Calculated properties

Formula, Case, Functional, Remark, Result
OH-terminated α-cristobalite SiO2(101) (4.9 single silanols/nm²), "etch step (*O)3SiF + HF(g) + HF(g) → (*O)2SiF2 + *OH + HF(g) (HF breaking the Si-O back bond, with a second HF as the proton's relay), 1.63 nm² supercell", rev-vdW-DF2//r2SCAN+rVV10, r2SCAN+rVV10 missed its lab check on barriers, ΔE‡ relative to the adsorbed state 1.46 eV; ETS relative to the separated reactants 0.25 eV; reverse barrier from the adsorbed products 0.36 eV
Si(100)-(2×1):F with one F on each dimer atom, "etch step (*Si)2(*SiF)SiF + Cl(g) → (*Si)2SiClF + *SiF• (Cl• breaking the Si-Si dimer bond), 1.18 nm² supercell", r2SCAN+rVV10, this method missed its lab check on barriers; no saddle was found; semilocal DFT tends to lower or remove radicals' barriers, activation barrier relative to the initial state 0.00 eV
β-Si3N4(0001) terminated with 6.0 NH2/nm² and 6.0 NH/nm², "etch step (*N)2(*NH)Si(NH2) + HF(g) + H2O(g) → (*N)2SiF(NH2)···*NH2 + H2O(g) (HF adding across the Si-N back bond (to *NH), with H2O as the proton's relay), 1.50 nm² supercell", ωB97M-V//r2SCAN+rVV10 with a CCSD(T) cluster correction, r2SCAN+rVV10 missed its lab check on barriers; a lower path may exist, "ΔE‡ relative to the adsorbed state 1.50 eV; ETS relative to the separated reactants 0.22 eV; Ea,rev (from an intermediate) 0.66 eV"
"Ge(100)-(2×1):H,SH in which every dimer carries one SH and one H and every SH sits on the same side of the row", "etch step (*Ge)2(*GeH)Ge(SH) + H2O(g) + H2O(g) → (*Ge)(*GeH)Ge(OH)(SH) + *GeH + H2O(g) (H2O breaking the Ge-Ge back bond, with a second H2O as the proton's relay), initial geometry of the site Ge: Ge–S 2.26 Å, Ge–Ge 2.45, 2.46 and 2.50 Å, 1.28 nm² in-plane cell", HSE06-D3(BJ)//r2SCAN+rVV10, r2SCAN+rVV10 missed its lab check on barriers, ΔE‡ relative to the adsorbed state 2.27 eV; ETS relative to the separated reactants 1.35 eV; reverse barrier from the adsorbed products 1.01 eV